DFT results

Task: estimate the optB88-vdW result for Mg3YLu2Ir2Au (Amm2) (remark: doubtful: it includes the strain energy of another functional's geometry).
Answer: energy of mixing from Mg3Y3Ir2Au and Mg3Lu3Ir2Au in the P-62m structure 0.232 meV/atom